Simulation summary

Within r2SCAN, an In atom (bonded to 5 O; to 6 O without the defect; 2.54 Å from the defect) at an O vacancy holding one H (charge +1; as H on metal; the missing O was bonded to 2 In and 2 Ga; nearest metals Ga at 1.8 Å, In at 2.1 Å, Ga at 2.3 Å, In at 2.5 Å and In at 3.6 Å) in amorphous InGaZnO4 (cooled at 270 K/ps) (remark: such values missed their lab check, which had only other elements; a learned potential made the glass) is found to have a ¹¹⁵In quadrupole coupling C_Q (eQV_zz/h) of -184 MHz and an electric field gradient asymmetry parameter of 0.10.
The reaction O-[C3H9Si]* + Mo(NMe2)4 → O-Mo(NMe2)3* + [C3H9Si]NMe2 (Mo(NMe2)4 = tetrakis(dimethylamido)molybdenum) at a full inhibitor layer of (dimethylamino)trimethylsilane (bound by SiMe3(NMe2) + H* → SiC3H9* + C2H7N; 2.8 per nm²) on OH-terminated amorphous SiO$_2$ (4.1 OH nm⁻²) (A = 1.45 nm², P = 10 Pa) was studied in transition-state theory on rev-vdW-DF2//r²SCAN+rVV10 (remark: not checked against measurements; its electronic state is in doubt; one patch of a glass that a learned potential made; the slab has a lower form; with estimated vibrations), where its common logarithm of the net per-site reaction rate in s⁻¹ at 150 °C, competition from other reactions ignored equals -35.8, its common logarithm of the net per-site reaction rate in s⁻¹ at 250 °C, competition from other reactions ignored equals -29.9 and its common logarithm of the net per-site reaction rate in s⁻¹ at 350 °C, competition from other reactions ignored equals -25.9.